Simulation summary

We ran HSE on Cu3Ga3Te4Se2 in C2 and found that its computed smallest direct gap is 1.31 eV.
We ran r2SCAN+U on the (010) surface of MnSiO3 in C2/c and found that its surface formation energy is 0.92 J/m2.
When BaPb(BO3)2 in R-3 is calculated with HSE, the computed smallest direct gap is 4.17 eV.
We ran r²SCAN on the (10-11) facet of Ca3Al2O6 (calcium aluminum oxide) in R-3 (remark: may be polar) and found that its surface formation energy is 1.52 J/m2.
We ran BEEF-vdW, on RPBE's structures on the (210) facet of HfMoSi (hafnium molybdenum silicide) in Pnma and found that its ΔE_CO* (BEEF-vdW) is -2.04 eV.
When Fe2Zn5 in P4/mbm is calculated with r²SCAN, the largest site-resolved magnetic moment is 2.57 μ_B, the magnetisation μ0M is 0.00 T, the spin polarization ratio at the Fermi energy (absolute value) is 0.00 % and the FM stabilisation energy against the most favourable competing order is -33 meV per magnetic atom.
When the (112) facet of W-Al compound WAl3 in I4/mmm is calculated with r²SCAN, the work function is 4.50 eV.
When the (11-2) facet of Mn-Ir compound MnIr2 in Cm is calculated with r²SCAN, the surface formation energy is 2.46 J/m2.
We ran r²SCAN on Ba3Ta4O12 (barium tantalum oxide) in Im-3m and found that its shear modulus is 121 GPa and its Young's modulus (Y) is 302 GPa.
When Bi7ReSb24Se48 in Cm is calculated with r2SCAN+rVV10 (remark: the magnetic order is undecided), the largest site-resolved magnetic moment is 1.17 μ_B, the magnetisation μ0M is 0.01 T and the FM stabilisation energy against the most favourable competing order is 0.0 meV per magnetic atom.
We ran r²SCAN on the (31-2) facet of ScZr4N4 (scandium zirconium nitride) in C2/m and found that its surface formation energy is 1.56 J/m2.
When an ordered In0.75Ga0.25P(102) slab in I-42m is calculated with r²SCAN, the surface formation energy is 0.75 J/m2.
We ran r²SCAN on the (001) facet of La-Bi compound La2Bi in I4/mmm and found that its surface formation energy is 0.62 J/m2.
When chalcopyrite CuBSe2 in I-42d is calculated with r2SCAN+rVV10, the density ρ is 5.76 g/cm³, the decomposition energy ΔEd (compound minus competing phases) is 33 meV per atom and the crystal binding energy relative to isolated atoms is 4.14 eV atom⁻¹.
When Ag2ZnGeTe3Se in Cm is calculated with HSE, the Nv*K* for holes (HSE06) is 1.0, the mh* in the lightest direction (HSE06) is 0.14 m_0, the largest principal hole effective mass (HSE06) is 1.99 m_0, the HSE06 minimum direct VB1–VB2 splitting near the VBM is 0.18 eV, the assured hole Fermi surface complexity factor (HSE06) is 1.0 and the assured DOS mass md* for holes from HSE06 is 0.31 m_0.
We ran r²SCAN on LaAl12O19 (lanthanum aluminum oxide) in P63mc and found that its heat of formation is -3.26 eV atom⁻¹.